a single Co adatom on Co(0001) with a quarter monolayer of N; RPBE (remark: the added element's arrangement is assumed); adatom local spin magnetic moment, magnitude, by Hirshfeld analysis at the energetically most favourable site 1.32 μB